When an O atom (bonded to 3 In at 2.07 to 2.11 Å) in non-crystalline In–Ga–Zn oxide with [In]:[Ga]:[Zn] = 4:1:1 (defect-free, quenched sample 7) is calculated with HSE06 on r²SCAN geometries (remark: such values missed their lab check; a learned potential made the glass), the oxygen-17 quadrupolar coupling C_Q is 3.80 MHz.

When Sn cluster with 3 atoms on a free-standing MoS2 single layer containing V_S at one in 16 top S sites (lowest form found, unreacted with the surface) is calculated with r²SCAN+rVV10 (remark: this method missed its lab check; the flat form isn't level), the per-atom atomization energy of the supported cluster, to free atoms and the bare surface is 2.93 eV.

We ran r²SCAN ΔSCF on an O atom (bonded to 3 Al at 1.87 to 1.93 Å and 1 Ti at 2.20 Å; bonded to the added Al; 2.1 Å into the amorphous Al2O3 from the electrode's outer plane) at Al on N's site (2.1 Å into the amorphous Al2O3 from the electrode's outer plane) in a stack of amorphous Al2O3 film with TiN(001) top and bottom electrodes and 5.2 × 10¹⁴ cm⁻² of extra oxygen (remark: atoms' shifts narrowly missed their lab check; one small model of the interface; the stack has a lower, rebuilt form; includes a wider rearrangement of the stack; atoms move off their sites; the shift's zero is unsure by a few tenths of an eV) and found that its O 1s XPS chemical shift from the mean binding energy 3–5.5 Å from the metal electrode in defect-free amorphous Al2O3 is 1.22 eV.

We ran ωB97M-V/C-PCM//B3LYP-D4 on aqueous In-N scission with HF2⁻ as the etching species (InF2(H2O)-NHIn(OH)2(H2O) cluster for InN) (3 further explicit waters, etchant at 1 mol/L, a path on which the metal first binds the new group) (remark: this method missed its lab check; the change with temperature is unreliable; the metal has fewer neighbors than in many solids, so may react far more easily than its film; the metal may hold too few waters; ωB97M-V's barriers on metals are below measured ones; forms with a further bridge, which can be much lower, were left out) and found that its log₁₀(k_TST/s⁻¹) per bond (80 °C, [etchant] = 1 M) is 1.7.

We ran r²SCAN+rVV10 on acetic acid adsorbed on bare diamond(100), with symmetric dimers (2×1) (coverage 0.99 per nm², reacted: split into C2H3O2 (on C) and H (on C), 1 O-H bond opened) (remark: this method missed its lab check; other products may be lower) and found that its reactive adsorption energy E_ads vs. gas-phase adsorbate (more negative = stronger binding) is -4.48 eV.

When a Si atom (in Cl3Si; bonded to 3 Cl, and to Pt of the surface) of reacted Si2Cl6 (split into Cl3Si (on Pt), Cl2Si (on Pt) and Cl (on Pt)) on clean Pt(111) (coverage 0.94 per nm²) is calculated with r²SCAN ΔSCF on r²SCAN+rVV10 geometries (remark: its lab check passed, but had no case like this; other products may be lower), the Si 2p3/2 BE (vs. E_F, one-point calibration to experiment) is 101.46 eV.

We ran GGA-PBEsol on a single Co adatom on Mo(110) with Ga in a quarter of its top layer (remark: the same calculation in r2SCAN+rVV10 missed its lab check on metal adatoms; the added element's arrangement is assumed) and found that its adatom adsorption energy E_ads (gas-phase atom as zero, negative if bound) is -4.913 eV.

When the first transition state in the aqueous cleavage of the Si-O bond of Si(OH)F2-OH by two HF (3 further explicit waters, etchant at 1 mol/L, its parts already together, associative path; at this point: Si-F forms and 2 H transfers) is calculated with B3LYP-D4/C-PCM, the Si–O(leaving group) distance is 1.627 Å, the magnitude of the unstable-mode frequency is 253 cm-1, the forming Si–F bond distance is 2.194 Å and the ∠(incoming group···central atom–leaving group) is 85 degrees.